Simulation summary

HSE gives a regular Si-Si bond site near the interface in model 2 of the SiO2/Si(001) stack (depth 1.9 Å in Si (interface 1), 2 O + 2 Si coordination) (remark: one site in one model) a shortest distance across the site, Si-Si (charge state +1) of 2.73 Å. optB88-vdW//rev-vdW-DF2 gives CH3CH2CCHCHCHCH* → CH3CH2CCHCCHCH* + H* on Co/Si-terminated CoSi2(110) (remark: the same calculation in rev-vdW-DF2 missed its lab check) a reaction barrier measured from the adsorbed reactant of 0.41 eV. HSE predicts that Ta_i in alpha-Al2O3 [R-3c] (total spin moment of 1 μB in the +4 charge state and 0 μB in the +3 charge state) (remark: the same atoms are lower as another defect; an unsure charge correction; such energies were too low in their lab check) has a vertical PL energy, conduction band electron captured by the defect at q = +4 of 2.00 eV, an E_opt (vertical), electron photoionization to the conduction band from charge +3 of 5.90 eV, a vertical transition energy for radiative hole capture, initial charge state +3 of 2.21 eV and a vertical optical transition energy for hole ionization at q = +4 of 6.12 eV. r²SCAN gives Bi at the Σ9 (111)/(-1-15) asymmetric [1-10] tilt boundary of an fcc Cu bicrystal (most compressed Cu substitutional site, solute coverage 1/1.00 nm⁻²) (remark: this method missed its lab check) an impurity segregation energy with respect to the substitutional position in bulk Cu (negative = attractive) of 0.24 eV. r²SCAN predicts that Mg diffusion along the coincidence interface of Mo(001) with TiN(001) (lattices matched 8:9 by surface cells, in-plane rotation 45°, TiN lattice strained to fit by -0.7% and -0.7%) (remark: this method missed its lab check; an idealized interface) has an energy difference between substitutional Mg and the most stable state of Mg there of 0.00 eV, an E(Mg_Mo + V_Mo pair) − E(most stable Mg state there) of 0.49 eV and an energy of the Mg interstitial/interstitialcy relative to the lowest-energy Mg configuration there of 1.87 eV. r2SCAN+rVV10 predicts that a free-standing (001) slab of tetragonal (P42/nmc) ZrO2 with 2 cation layers (indexed with a = 3.6 Å, b = 3.6 Å, c = 5.2 Å, coverage of 2 H2O per 26 Å² on each surface) (remark: not checked against measurements; it may have no barrier to the lower form; sensitive to the arrangement of H; only metastable) has an absolute electrostatic potential energy difference between the vacuum regions on either side of the slab of 0.62 eV and an ionisation potential shift relative to the clean slab (measured from the bulk valence band maximum, averaged over the two faces) of -1.64 eV. LAK on r2SCAN geometries predicts that an O atom (bonded to 3 In and 1 Zn; 3.96 Å from the defect) at interstitial H (charge +1; as a hydroxyl; nearest metals Ga at 2.6 Å, In at 2.7 Å, In at 2.7 Å, Ga at 3.0 Å and Zn at 3.4 Å) in amorphous-phase InGaZnO4 (remark: such values missed their lab check; a learned potential made the glass; includes a lasting rearrangement of the glass; the sign means little, as η is near 1) has a C_Q (e²qQ/h) of ¹⁷O of 2.30 MHz. ωB97M-V/SMD//B3LYP-D4 gives the aqueous oxidation of the Ge-H bond of GeH(SiH3)2-H (a cluster model of SiGe) by HO2⁻ (3 further explicit waters, etchant at 1 mol/L, one-step oxidation) (remark: this method missed its lab check; probably too high, as this functional overestimates saddles with a long O-O bond; ωB97M-V's barriers for Ge and SiGe are far above those from measured etch rates) a ΔG‡ at 25 °C (maximum rise in G from the reactants or any prior minimum) of 131.4 kJ/mol, a log₁₀(k_TST/s⁻¹) per bond (25 °C, [etchant] = 1 M) of -10.2 and a log_10 of the second-order transition-state theory rate constant per bond in M⁻¹ s⁻¹ (25 °C, dilute limit) of -10.2. ωB97M-V//ωB97X-D3(BJ) predicts that gaseous Rh(acac)Cl2 (acac: acetylacetonate) has a lowest-energy spin multiplicity of 3. RPBE//rev-vdW-DF2 predicts that CHOH adsorbed on Rh(211) precovered with 5.6 Cl per nm² (1.07 nm² cell) (remark: the same calculation in rev-vdW-DF2 missed its lab check on clean surfaces; an adsorbed state may be short-lived) has a shift in adsorption energy vs. the clean surface (positive if weaker) of 0.66 eV. r²SCAN gives a Ga atom (with a share of the trapped electrons; neighbours O at 1.86, 1.90 and 1.98 Å; nearest metal Ga at 2.48 Å; 3.52 Å from the defect) at interstitial H (charge -1; as a hydroxyl; nearest metals Ga at 2.4 Å, Ga at 2.5 Å, In at 2.6 Å, Ga at 3.0 Å and Ga at 3.1 Å) in amorphous indium gallium oxide with an atomic In:Ga ratio of 1:5 (remark: such values missed their lab check; a learned potential made the glass; metals trap two of the electrons, and in HSE06 such forms are almost never as stable as charge +1) a ⁷¹Ga QCC (C_Q) of 25.1 MHz and an electric-field-gradient (EFG) asymmetry η of 0.76. HSE06 on r2SCAN geometries gives a Zn atom (bonded to 4 O at 1.97 to 2.07 Å) in amorphous In-Ga-Zn oxide (In:Ga:Zn = 1:2:1) (defect-free, quenched sample 5) (remark: such values missed their lab check; a learned potential made the glass) a ⁶⁷Zn quadrupole coupling constant (C_Q) of 17.0 MHz. HSE06 ΔSCF on r2SCAN+rVV10 geometries gives a C atom (in C6H10; bonded to 2 C, and to C of the surface) of reacted 3-hexyne (turned into C7H13 (with CH3 from the slab, on Si)) on amorphous SiO2 bearing 2.1 trimethylsiloxy (OSiMe3) groups and 2.1 OH per nm² (coverage = 0.69/nm2) (remark: not checked against measurements; one small patch, and a learned potential made the glass; the surface is metastable, as it has a lower form; other products may be lower) a core-level C 1s binding-energy shift (relative to C bonded to 2 C in gaseous hexyne) of -0.61 eV. HSE predicts that Ti migration by the interstitial mechanism in HfSiO4 [I41/amd] (path: the lowest for long-range travel along one line, charge +4) (remark: depends on the cell's size; not checked against measurements) has a migration energy ΔEm of 1.13 eV. DD-PBE0 gives F_O in amorphous Ga-Zn oxide (Ga:Zn = 1:5) (O site with Ga–O = 1.87 Å and Zn–O = 2.02, 2.03, 2.12 Å before defect formation) (remark: a learned potential made the glass; not checked against measurements; one site in one model; includes a lasting rearrangement of the glass) a Fermi level, counted upwards from the conduction band minimum, at which the ion takes two electrons and parts into a neutral O vacancy and a distant ion (charge +1) of 0.22 eV. HSE gives Ga_As–O_As in zincblende GaAs (most stable geometry for each charge state) an acceptor ionization energy (-1/0) of 0.50 eV, a pressure coefficient of the (0/-1) charge transition level with respect to the valence band edge of -12 meV/GPa and a pressure coefficient of the (0/-1) transition level relative to the conduction band, as depth below the CBM of 130 meV/GPa.